Calculated properties

single oxygen vacancy with an added NH unit near the amorphous Al2O3/amorphous InGaZnO4 heterointerface, 0.7 Å from interface 2 on the amorphous InGaZnO4 side; TASK (remark: one site in one model; one charge is only metastable; the glass itself may hold the carrier; the passivant doesn't stay bonded at the defect; includes a wider rearrangement of the stack; an unsure charge correction; the same calculation in HSE06 missed its lab check); transition level above valence band of amorphous InGaZnO4 (+6/+2) -0.14 eV
clean Mo(110) surface, band of the antisymmetric deformation of CH3 bonded to N (the lower in wavenumber of 2 such; 2 modes per cell) at the reacting site before the step NMe2* → MeN=CH2* + H* (earlier: NMe2 is adsorbed alone), cell covering 1.1 square nanometres; rev-vdW-DF2 (remark: such values missed their lab check in r2SCAN+rVV10); harmonic wavenumber (intensity-weighted mean) 1337 cm-1
MoP (P-6m2), interstitial N, most stable site, N next to 1 P and 3 Mo, host P displaced off the lattice sites; r2SCAN; Bader charge of N -1.68 e; Bader volume of N 9.7 Å³
gas-phase abstraction from CoH(PF3)4 by atomic hydrogen to form Co(PF3)4 and H2; transition-state theory with Eckart tunneling on PBE0-D3(BJ)//ωB97X-D3(BJ) (remark: not checked against measurements; in ωB97M-V at 300 °C it's limited by collisions, so only an upper bound; part of the path wasn't followed, so the barrier may be higher; overstated, as the saddle lies below the reactants); log10 of the rate constant in cm³ molecule⁻¹ s⁻¹ (100 °C, high-pressure limit) -8.7; log10 of the rate constant in cm³ molecule⁻¹ s⁻¹ (200 °C, high-pressure limit) -8.6; log10 of the rate constant in cm³ molecule⁻¹ s⁻¹ (300 °C, high-pressure limit) -8.6; log10 of the rate constant in cm³ molecule⁻¹ s⁻¹ (400 °C, high-pressure limit) -8.5